Simulation summary

an N vacancy near the interface of Si3N4 on the polar faces of Al0.25Ga0.75N, 5.5 Å into the amorphous Si3N4 from interface 1, the metal face, (0001), of Al0.25Ga0.75N against Si3N4, at a site bonded to 3 Si
functional: DFT-HSE06
remark: one site in one model; shallow levels aren't counted; the defect moves or rebonds away from this site
q(E_F = E_VBM), Al0.25Ga0.75N: 1 e
most stable defect charge when the Fermi energy is at the bottom of the Al0.25Ga0.75N conduction band: -1 e

interstitial H near the interface of Al2O3 on Al0.25Ga0.75N(0001), 4.8 Å into the amorphous Al2O3 from interface 1, the Ga face, (0001), of Al0.25Ga0.75N against Al2O3, bonded to 1 O at charge +1, bonded to 1 Al at charge -1
functional: TASK
remark: one site in one model; shallow levels aren't counted
q(E_F = E_VBM), Al0.25Ga0.75N: 1 e
most stable defect charge when the Fermi energy is at the bottom of the Al0.25Ga0.75N conduction band: -1 e